DFT results

At the r²SCAN+rVV10 level, Br$_{5}$CdKZn (C2/c) shows a hole mass (along c) of 1.6 m_e, a hole mass (along b) of 5.7 m_e and a hole mass (normal to the bc plane) of 8.8 m_e.